Simulation summary

| Formula | Space group | System | Functional | Result |
|---|---|---|---|---|
| YAG (Y3Al5O12) | Ia-3d | Sr on Al's site, on the 16a site with 6 O neighbours at a mean 1.92 Å | r2SCAN | shortest Sr–O separation, defect charge +1 2.31 Å; strontium displacement from the lattice site in the +1 charge state 0.29 Å; shortest Sr–O separation, defect charge 0 2.30 Å; strontium displacement from the lattice site in the 0 charge state 0.15 Å; shortest Sr–O separation, defect charge -1 2.31 Å; strontium displacement from the lattice site in the -1 charge state 0.00 Å |
| cubic scandia | - | Sr_Sc, on the 8a site with 6 O neighbours at a mean 2.12 Å | DD-RSH-CAM | shortest Sr–O separation, defect charge +1 2.36 Å; strontium displacement from the lattice site in the +1 charge state 0.00 Å; shortest Sr–O separation, defect charge -1 2.38 Å; strontium displacement from the lattice site in the -1 charge state 0.01 Å |